DFT results

anatase (TiO₂), substitutional Cr on the Ti site (CrTi), net spin 1 μB at charge +3 and 2 μB at charge +2
functional: HISS
remark: the same atoms are lower as another defect; the spin is unsure; such values missed their lab check
vertical photoluminescence energy for electron capture at charge +3: 2.48 eV

wurtzite AlN (space group P63mc), Ti on Al's site next to Zr on Al's site, charge +1, spin 1/2, about Cs symmetry, nucleus: Al with 4 N at 1.86 to 1.90 Å, 3.23 Å from the atom with the most spin, mean of 2 alike
functional: HSE06
remark: the isotropic part lacks core polarization
principal ²⁷Al hyperfine coupling of smallest magnitude: 3.28 MHz
intermediate-magnitude principal component of A(²⁷Al): 4.10 MHz
aluminum-27 A-tensor principal value with the largest magnitude: 5.99 MHz

ordered AlSb₀.₇₅As₀.₂₅ (space group P4̄3m), substitutional Te on the As site (TeAs), an ordered alloy, in the growth that favours it most, with chemical potentials relative to the elements of -0.88 eV for Te and -1.22 eV for As
functional: r2SCAN+rVV10 with HSE06 band edges + a hydrogenic model with r2SCAN's band mass
remark: not checked against measurements
ΔEf(q = 0) with the Fermi energy at the VBM: 0.63 eV

Al(N(CH3)2)3 adsorbed on Al/Ni-terminated NiAl(110) precovered with 2.4 dmap per nm², 1.64 nm² cell, dmap: 1-dimethylamino-2-propoxide
functional: rev-vdW-DF2
remark: this method missed its lab check on clean surfaces; the surface itself rearranges; the layer rearranges into a higher form than its reference, and a lower one may exist; the layer has a lower arrangement that the search missed
E_ads (negative if bound): -0.83 eV
weakening of adsorption relative to the clean surface (positive if weaker): 1.74 eV

fluorinated m-HfO₂(1̄11), F areal density 18.3 × 10¹⁴ cm⁻², reaction Hf* + en(g) → Hf(en)* (en = ethylenediamine) at a top Hf atom (originally bonded to 6 F; already out on the surface, 6.3 Å from its lattice site), in a rebuilt form of the surface, 1.31 nm² cell
functional: rev-vdW-DF2//r2SCAN+rVV10
remark: not checked against measurements; includes a rearrangement of the surface; the surface has many rebuilt forms, and lower ones may exist; the surface is metastable, as it has a lower form
reaction energy of the ligand uptake step: -2.68 eV

amorphous In-Ga oxide (In:Ga = 1:2), O atom (bonded to 2 In and 2 Ga; 3.43 Å from the defect) at interstitial H (charge -1; as a hydroxyl; nearest metals Ga at 2.5 Å, Ga at 2.6 Å, In at 2.7 Å, In at 3.2 Å and Ga at 3.2 Å)
functional: HSE06 on r2SCAN geometries
remark: such values missed their lab check; a learned potential made the glass; metals trap two of the electrons, and in HSE06 such forms are almost never as stable as charge +1
C_Q(¹⁷O): -2.66 MHz

Si(100)-(2×1):Cl with one Cl on each dimer atom, etch step (*Si)SiCl3 + Br(g) → *Si• + SiBrCl3(g) (Br• breaking the last Si-Si back bond; once the site has reacted with 2 Cl2), 1.18 nm² cell
functional: r2SCAN+rVV10
remark: not checked against measurements; includes the strain of a crowded layer; without the halogen atom's spin-orbit coupling
E_ads before reaction (negative = bound): -0.29 eV
energy of the separated products relative to the separated reactants: -3.85 eV

amorphous indium gallium zinc oxide with an atomic ratio of In:Ga:Zn = 1:4:1, O atom (neighbours Ga at 1.87 Å (which has 4 O), Ga at 1.92 Å (4 O), Ga at 2.12 Å (5 O); 3.95 Å from the defect) at an O vacancy (charge +2; the missing O was bonded to 1 In and 2 Ga; nearest metals Ga at 2.4 Å, In at 2.5 Å, Ga at 2.9 Å, Ga at 2.9 Å and Ga at 3.3 Å), 1 eV broadening, energy scale calibrated to ZnO's measured peak
functional: LAK with a full core hole on r2SCAN geometries
remark: such values missed their lab check; a learned potential made the glass
leading-edge position of the O K-edge XAS at σ_abs = 0.25 Mb: 531.66 eV
center of gravity of the O K-edge absorption from 528 to 548 eV: 538.58 eV
photon energy of the 1st of 3 absorption maxima at the oxygen K edge: 534.9 eV
O K-edge NEXAFS peak energy (2nd peak out of 3): 538.0 eV
energy of the 3rd of 3 peaks in the O K-edge XAS spectrum: 541.1 eV